DFT results

## Al2S3(100) slab in C2/m, 22.3 Å thick
LAK results
ionization potential (IP): 6.58 eV

## Cs2IrCl4Br2 in I4/mmm, (101) surface, 11.9 Å film
HSE06 results
ionization potential (IP): 6.55 eV

## Ga8Te3Se5 in Cm, 2D sheet, 2 monolayers
PBEsol+D3 results
remark: doubtful
ionization potential (IP): 5.47 eV

## Bi2Sb4Se4Te5 in Cm, 2D sheet, 2 monolayers
r2SCAN results
remark: doubtful
ionization potential (IP): 4.84 eV

## KGeNO(100) slab in Pca2_1, 5.7 Å thick
PBEsol results
ionization potential (IP): 4.25 eV

## Hg3STe2 in I-4m2, (100) surface, 4.5 Å film
PBEsol results
ionization potential (IP): 5.01 eV

## BiSb3Se4Te2 in Cm, sheet, 3 layers
r2SCAN+D3(BJ) results
remark: doubtful
ionization potential (IP): 5.50 eV

## Cd2HgS3(11-20) slab in P3m1, 8.3 Å thick
SCAN results
ionization potential (IP): 6.10 eV

## Cu2GeSSe2(100) slab in Cmc2_1, 11.5 Å thick
vdW-DF2 results
ionization potential (IP): 5.16 eV

## InGaS2(010) slab in P2_1/m, 9.2 Å thick
HSE06 results
ionization potential (IP): 5.15 eV

## GeSi2(110) slab in I4_1/amd, slab thickness 6.9 Å, H-passivated
PBEsol results
ionization potential (IP): 5.11 eV

## InGa5TeSe5, 2D sheet
PBEsol results
remark: doubtful
ionization potential (IP): 5.56 eV

## InAl3As3Sb(11-20) slab in P3m1, 4.2 Å thick
HSE06 results
ionization potential (IP): 5.91 eV

## Rb2YScS4 in P-3m1, (11-20) surface, 9.8 Å film
HISS results
ionization potential (IP): 5.04 eV

## ScAsSe(001) slab in Pnma, 18.1 Å thick
HISS results
ionization potential (IP): 5.25 eV

## SiSn(100) slab in C2, slab thickness 13.2 Å, H-passivated
PBEsol results
ionization potential (IP): 4.65 eV